Simulation summary

With r²SCAN, we obtain for orthorhombic LaZn2GeP (Cmcm) a formation enthalpy of -0.7 eV atom⁻¹.

With PBEsol, we obtain for trigonal In3Ga3P2As4 (P3m1) a formation enthalpy of -0.2 eV atom⁻¹.

Calculations on orthorhombic TaTiMo5Pd (Immm) with MS-B86bl (remark: doubtful: it includes the strain energy of another functional's geometry) yield a formation enthalpy of 0.0 eV atom⁻¹.

Calculations on CaZnSb2 (I4/mmm) with r²SCAN yield a formation enthalpy of -0.6 eV atom⁻¹.